compound, space group, case, functional, remark, (PF/τ)_max (300 K) [×10¹⁰ W/(m K² s)], (PF/τ)_max (600 K) [×10¹⁰ W/(m K² s)], (PF/τ)_max (900 K) [×10¹⁰ W/(m K² s)]
Ba3V4O13, C2/c, holes, r2SCAN + spin-orbit coupling, "The holes are so heavy that they may hop rather than move in bands, which the calculation assumes", 9.4, 8.0, 7.1